Within r²SCAN, CO₂ (carbon dioxide) in No. 12 is found to have a formation energy of -0.8 eV/atom.

Within GGA-PBEsol, titanium iron nitride (TiFeN) in No. 129 (↑↑↓↓ spin order) is found to have a magnetic moment of 0.0 μB/atom.